Computed values

According to r2SCAN+rVV10//rev-vdW-DF2, adsorbed CH3CH(CH3)NCCHNC(CH)CH3 on Al/Co-terminated CoAl(110) (remark: the same calculation in rev-vdW-DF2 missed its lab check; the program warned about an electronic state; the slab's lower magnetic state isn't used) has a formation energy relative to CH4(g), NH3(g) and H2(g) of 7.29 eV. According to LC-ωPBE-D3(BJ)/SMD//B3LYP-D4, the reaction of H3O⁺(aq) with the low-k SiOCH model cluster Si(CH3)2(OH)-CH3 that hydrolyzes the Si–C bond (3 further explicit waters, etchant at 1 mol/L, dissociative path) (remark: this method missed its lab check; no saddle was found, so a constrained structure stands in for it; probably too high, as the hydronium must stay beside the bond) has a Gibbs energy at 25 °C of the third activated complex (formation of the Si–O bond and transfer of hydrogen) taking the separated reactants as zero of 135.8 kJ mol⁻¹. According to rev-vdW-DF2, SiH2Cl2 on TiN(111) capped by 1 ML O in the N lattice sites of the next layer (coverage 1.08 per nm², intact) (remark: not checked against measurements; an idealized termination) has an adsorption energy, negative when adsorption is favourable of -0.31 eV. According to r2SCAN+rVV10, a gain peak (mostly the wag of CH2 bonded to C and Si) in the infrared difference spectrum (after less before, reacting groups only, field normal to the surface, 20 cm-1 line width) of the step O-H* + Si(nPr)Cl3 → O-Si(nPr)Cl2* + HCl on SiO2(101) (α-cristobalite, 4.9 single silanols/nm²) (1.6 nm² cell) (remark: not checked against measurements; the product may have lower forms) has an increase in infrared intensity per cell (equivalent single line of the same height) of 3.9 km/mol. According to PBE0-D3(BJ)/SMD//B3LYP-D4, the aqueous cleavage of the Ge-O bond of Ge(OH)3-OGe(OH)3 (a cluster model of GeO2) by HF2⁻ with NH4⁺ (3 further explicit waters, etchant at 1 mol/L, its parts already together, associative path) (remark: this method missed its lab check) has a largest free energy barrier at 25 °C measured from the reactants or any preceding minimum of 22.0 kJ mol⁻¹ and a log10 k (Eyring, per bond, k in s⁻¹, 25 °C, 1 M preassociated etchant) of 8.9. According to LAK + Boltzmann transport with a constant relaxation time, the molybdenum nickel phosphide MoNiP in P-62m (r2SCAN structure) (remark: the same calculation in r2SCAN missed its lab check on Hall coefficients for a constant mean free path) has an ordinary Hall effect (OHE) coefficient in a weak a-axis magnetic field at 295 K (negative for electrons) of -10.4 ×10⁻¹⁰ m³/C, an ordinary weak-field Hall coefficient at 295 K with the field along the c axis (negative for electron-like carriers) of -10.2 ×10⁻¹⁰ m³/C and a 295 K ordinary Hall coeff. (low field, avg. over directions, − for electrons, + for holes) of -10.4 ×10⁻¹⁰ m³/C. According to r2SCAN ΔSCF on r2SCAN+rVV10 geometries, a C atom (bonded to 3 F, and to Al of the surface) of intact adsorbed CF3 on bare NiAl(110) (coverage 1.08 per nm²) (remark: its lab check passed, but had no case like this; at best metastable, as a reacted form is lower) has an EB(C 1s) (EF = 0, calibrated to one experimental line) of 289.01 eV. According to r²SCAN, a Zn atom (bonded to 4 O; 2.36 Å from the defect) at interstitial H (charge -1; as a hydroxyl; nearest metals Zn at 2.4 Å, Ga at 2.4 Å, Zn at 2.7 Å, In at 3.1 Å and In at 3.3 Å) in InGaZnO4 in the amorphous state (remark: such values missed their lab check; a learned potential made the glass; metals trap two of the electrons, and in HSE06 such forms are almost never as stable as charge +1; includes a lasting rearrangement of the glass; the sign means little, as η is near 1) has an electric quadrupole interaction constant C_Q(⁶⁷Zn) of -22.0 MHz and an EFG tensor asymmetry of 0.93.